the reaction CoCl2* + Si* → CoCl* + SiCl* on Co/Si-terminated CoSi(100) was studied in rev-vdW-DF2 (remark: the saddle is only one stage's, and another may be higher; the barrier may be too low, as DFT didn't follow the whole path; DFT didn't follow the whole path), where its Co-Cl distance in the transition state (breaking bond) equals 3.08 Å, its Cl-Si distance in the transition state (forming bond) equals 2.11 Å, its magnitude of the transition state's imaginary frequency (rigid slab) equals 56 cm-1, its net Bader charge on the adsorbate in the transition state equals -0.54 e and its zero-point correction to the forward barrier equals 0.00 eV.
Within rev-vdW-DF2, CoCl$_2$* + SiI$_3$* → CoCl* + SiClI$_3$* on CoSi$_2$(111) (Si termination) (remark: further bonds break past the saddle) is found to have a Co-Cl distance in the transition state (breaking bond) of 2.44 Å, a Cl-Si distance in the transition state (forming bond) of 2.91 Å, a magnitude of the transition state's imaginary frequency (rigid slab) of 93 cm-1, a net Bader charge on the adsorbate in the transition state of -1.26 e and a zero-point correction to the forward barrier of -0.02 eV.
Within rev-vdW-DF2, the reaction Co(CH3N(CH3)CH2CHN(CH3)CH3)Cl* → Co(CH3N(CH3)CH2CHN(CH3)CH3)* + Cl* on Co(0001) is found to have a Co-Cl distance in the transition state (breaking bond) of 2.79 Å, a magnitude of the transition state's imaginary frequency (rigid slab) of 80 cm-1, a net Bader charge on the adsorbate in the transition state of -0.44 e and a zero-point correction to the forward barrier of -0.01 eV.